Computed values

Compound & Symmetry & System & Theory & Remark & Result \\
\hline
Ga2SiSe & I-42d & (110) surface, 6.0 Å film & PBEsol & - & electron affinity 4.9 eV \\
SnTe$_3$ (100) surface & P4/nmm, #129 & film 11.0 angstroms in thickness & PBEsol & doubtful & density of states within about 0.2 eV of the Fermi level 0.381 states/eV per atom \\